Calculated properties

At the r2SCAN+rVV10 level, initially bare tetragonal SrTiO3(001), TiO2-ended, after adsorbing 9.9 HF per nm² (1.21 nm² cell) (remark: a rebuilt layer, which a real surface needn't reach; from a provisional projection) shows a mean F-Ti ICOHP (added F bonded to 1 Ti) of -4.94 eV and a mean F-Ti bond order ICOBI (added F bonded to 1 Ti) of 0.66.